First-principles data

YRuSi₃ (I4mm), spin-orbit: if heavy by anisotropic Eliashberg theory in r2SCAN → anisotropic Eliashberg T_c (r2SCAN, with any spin-orbit correction) 4.0 K
Ba₂AgO₄ (I4/mmm), spin-orbit: if heavy by anisotropic Eliashberg theory in r2SCAN → anisotropic Eliashberg T_c (r2SCAN, with any spin-orbit correction) 0.0 K
MoTc₄Si₃ (Cmcm) by anisotropic Eliashberg theory in r2SCAN → anisotropic Eliashberg T_c (r2SCAN, with any spin-orbit correction) 2.5 K
TiAl₇ (P4/nmm), spin-orbit: if heavy by anisotropic Eliashberg theory in r2SCAN → anisotropic Eliashberg T_c (r2SCAN, with any spin-orbit correction) 0.2 K
AlTi3Nb2N3 (P4/mmm), spin-orbit: if heavy by anisotropic Eliashberg theory in r2SCAN → anisotropic Eliashberg T_c (r2SCAN, with any spin-orbit correction) 5.0 K
LiC₅ (C2/m), spin-orbit: if heavy by anisotropic Eliashberg theory in r2SCAN → anisotropic Eliashberg T_c (r2SCAN, with any spin-orbit correction) 1.4 K
ScAl4Ti5N10 (P3m1), spin-orbit: if heavy by anisotropic Eliashberg theory in r2SCAN → anisotropic Eliashberg T_c (r2SCAN, with any spin-orbit correction) 9.2 K
Li₂RuSi₃ (P6₃/mmc), spin-orbit: if heavy by anisotropic Eliashberg theory in r2SCAN → anisotropic Eliashberg T_c (r2SCAN, with any spin-orbit correction) 22.0 K